Computed values

formula	system	functional	remark	pressure coefficient of the (+1/-3) charge transition level with respect to the valence band edge [meV/GPa]	pressure coefficient of E_C − ε(+1/-3) [meV/GPa]
rhombohedral perovskite AlLaO3	V_Al–N_O, lowest formation energy configuration for each q	HSE06	rough, as the host's stress is far from linear; the pair may not be bound; not checked against measurements	9	-18